Computed values

Within r2SCAN meta-GGA, Ag2InAlSeS3 in P1 is found to have a magnetic moment of 0.00 Bohr magnetons per atom.

Within r2SCAN meta-GGA, B20 chromium monosilicide (remark: the magnetic order is undecided) is found to have a magnetic moment of 0.30 Bohr magnetons per atom.

Within r2SCAN meta-GGA, GaFeMn in P6_3/mmc is found to have a volume per atom of 13.3 Å3/atom.

The (103) facet of Ta2HfC2 in Immm was studied in r2SCAN meta-GGA (remark: on (103), next to Hf and Ta), where its DFT-r2SCAN energy of side-by-side H2O dissociation products equals -2.36 eV.

The (001) facet of TiZrTe4 in P2/m was studied in optB86b-vdW, where its surface energy equals 0.23 J m-2.

Within the study of a defect in HSE06 (with r²SCAN's lattice and size correction), Mo replacing Sc in cubic pyrochlore scandium digermanate is found to have a donor ionisation energy EC − ED calculated with HSE06 of 1.84 eV, a defect acceptor ionization energy EA − EV calculated with HSE06 of 4.42 eV and a depth of the deepest CTL from the closest band edge (HSE06 hybrid functional) of 1.84 eV.

Within HSEsol, Zn8TiSi7Sb16 in I-4 is found to have an E_f of -0.01 eV atom⁻¹.

The (20-1) surface of NbSe5 in C2/m was studied in rev-vdW-DF2, where its vacuum work function equals 4.94 eV.